DFT results

Formula	System	Method	Remark	Result
a-InGaO (In:Ga = 2:1)	In atom (bonded to 5 O; 3.90 Å from the defect) at interstitial H (charge -1; as H on metal; nearest metals Ga at 1.5 Å, Ga at 2.6 Å, Ga at 2.9 Å, In at 2.9 Å and In at 3.3 Å)	LAK on r2SCAN geometries	such values missed their lab check, which had only other elements; a learned potential made the glass; usually not the lowest form at this charge; includes a lasting rearrangement of the glass; the sign means little, as η is near 1	QCC C_Q for In-115 242 MHz
amorphous InGaZnO4 of low density (4.75 g/cm³)	In atom (bonded to 6 O at 2.10 to 2.31 Å), defect-free, quenched sample 6	HSE06 on r2SCAN geometries	such values missed their lab check, which had only other elements; a learned potential made the glass	QCC C_Q for In-115 -242 MHz
a-InZnO (In:Zn = 1:1)	In atom (bonded to 6 O; 2.76 Å from the defect) at interstitial H (charge -1; as H on metal; nearest metals Zn at 1.6 Å, In at 1.9 Å, Zn at 2.4 Å, Zn at 2.7 Å and In at 2.8 Å)	HSE06 on r2SCAN geometries	such values missed their lab check, which had only other elements; a learned potential made the glass; usually not the lowest form at this charge	QCC C_Q for In-115 -218 MHz
a-InZnO (In:Zn = 1:3)	In atom (bonded to 4 O; to 5 O without the defect; 2.09 Å from the defect) at an O vacancy holding one H (charge +1; as H on metal; the missing O was bonded to 3 In and 1 Zn; nearest metals Zn at 2.0 Å, In at 2.1 Å, In at 2.2 Å, In at 2.7 Å and Zn at 2.8 Å)	HSE06 on r2SCAN geometries	such values missed their lab check, which had only other elements; a learned potential made the glass	QCC C_Q for In-115 -307 MHz
amorphous In-Ga-Zn oxide (In:Ga:Zn = 2:1:1)	In atom (bonded to 7 O; to 6 O without the defect; 3.81 Å from the defect) at an O vacancy holding one H (charge +1; as H on metal; the missing O was bonded to 3 In and 1 Zn; nearest metals Zn at 1.9 Å, In at 2.2 Å, In at 2.4 Å, In at 2.6 Å and In at 3.5 Å)	LAK on r2SCAN geometries	such values missed their lab check, which had only other elements; a learned potential made the glass	QCC C_Q for In-115 -78 MHz
amorphous In-Ga-Zn-O (In:Ga:Zn = 1:2:1)	In atom (bonded to 6 O; 3.74 Å from the defect) at an O vacancy (charge +2; the missing O was bonded to 3 Ga; nearest metals Ga at 2.0 Å, Ga at 2.1 Å, Ga at 2.2 Å, Zn at 2.7 Å and Zn at 3.1 Å)	LAK on r2SCAN geometries	such values missed their lab check, which had only other elements; a learned potential made the glass	QCC C_Q for In-115 176 MHz
a-InGaO (In:Ga = 3:1)	In atom (bonded to 6 O; 2.47 Å from the defect) at interstitial H (charge -1; as a hydroxyl; nearest metals Ga at 2.5 Å, Ga at 2.5 Å, In at 2.5 Å, In at 2.6 Å and In at 2.7 Å)	LAK on r2SCAN geometries	such values missed their lab check, which had only other elements; a learned potential made the glass; metals trap two of the electrons, and in HSE06 such forms are almost never as stable as charge +1; the sign means little, as η is near 1	QCC C_Q for In-115 -171 MHz
amorphous In-Ga-Zn oxide (In:Ga:Zn = 3:1:2)	In atom (bonded to 5 O; 2.77 Å from the defect) at interstitial H (charge -1; as H on metal; nearest metals In at 1.8 Å, In at 2.0 Å, In at 2.8 Å, In at 3.0 Å and In at 3.4 Å)	LAK on r2SCAN geometries	such values missed their lab check, which had only other elements; a learned potential made the glass; usually not the lowest form at this charge; includes a lasting rearrangement of the glass	QCC C_Q for In-115 -217 MHz
amorphous In-Ga-Zn-O (In:Ga:Zn = 4:1:1)	In atom (bonded to 5 O at 2.08 to 2.24 Å), undefected host, quenched structure no. 1	DFT (r2SCAN)	such values missed their lab check, which had only other elements; a learned potential made the glass	QCC C_Q for In-115 282 MHz; ηQ 0.45
amorphous In2O3	In atom (bonded to 4 O; to 5 O without the defect; 2.53 Å from the defect) at an O vacancy (charge +2; the missing O was bonded to 4 In; nearest metals In at 2.5 Å, In at 2.6 Å, In at 2.6 Å, In at 2.8 Å and In at 3.3 Å)	LAK on r2SCAN geometries	such values missed their lab check, which had only other elements; a learned potential made the glass; the sign means little, as η is near 1	QCC C_Q for In-115 234 MHz
amorphous In-Ga-Zn oxide (In:Ga:Zn = 10:1:1)	In atom (bonded to 5 O and 1 H; to 6 O without the defect; 2.39 Å from the defect) at an O vacancy holding one H (charge +1; as H on metal; the missing O was bonded to 2 In and 1 Ga; nearest metals Ga at 2.0 Å, In at 2.4 Å, In at 2.7 Å, In at 3.1 Å and In at 3.3 Å)	LAK on r2SCAN geometries	such values missed their lab check, which had only other elements; a learned potential made the glass; the sign means little, as η is near 1	QCC C_Q for In-115 243 MHz
amorphous In-Ga-Zn oxide (In:Ga:Zn = 4:2:3)	In atom (bonded to 5 O at 2.04 to 2.40 Å), defect-free, quenched sample 4	DFT (r2SCAN)	such values missed their lab check, which had only other elements; a learned potential made the glass	QCC C_Q for In-115 266 MHz; ηQ 0.56
amorphous In-Ga-Zn-O (In:Ga:Zn = 5:1:3)	In atom (bonded to 6 O; 3.48 Å from the defect) at interstitial H (charge -1; as a hydroxyl; nearest metals Zn at 2.6 Å, In at 2.6 Å, Zn at 3.0 Å, In at 3.0 Å and In at 3.2 Å)	LAK on r2SCAN geometries	such values missed their lab check, which had only other elements; a learned potential made the glass; it may ionize in a larger cell; metals trap two of the electrons, and in HSE06 such forms are almost never as stable as charge +1; includes a lasting rearrangement of the glass	QCC C_Q for In-115 -159 MHz
amorphous In-Ga-Zn-O (In:Ga:Zn = 1:3:2)	In atom (bonded to 6 O; 3.86 Å from the defect) at interstitial H (charge -1; as H on metal; nearest metals In at 1.8 Å, Zn at 2.2 Å, Zn at 2.9 Å, Zn at 2.9 Å and Ga at 3.1 Å)	LAK on r2SCAN geometries	such values missed their lab check, which had only other elements; a learned potential made the glass; usually not the lowest form at this charge; includes a lasting rearrangement of the glass; the sign means little, as η is near 1	QCC C_Q for In-115 -158 MHz
a-InZnO (In:Zn = 1:2)	In atom (bonded to 4 O; 3.23 Å from the defect) at interstitial H (charge +1; as a hydroxyl; nearest metals Zn at 2.4 Å, Zn at 2.6 Å, Zn at 2.6 Å, In at 2.7 Å and In at 2.8 Å)	DFT (r2SCAN)	such values missed their lab check, which had only other elements; a learned potential made the glass	QCC C_Q for In-115 187 MHz; ηQ 0.64
a-InZnO (In:Zn = 5:1)	In atom (bonded to 6 O at 2.13 to 2.24 Å), undefected host, quenched structure no. 1	HSE06 on r2SCAN geometries	such values missed their lab check, which had only other elements; a learned potential made the glass	QCC C_Q for In-115 -172 MHz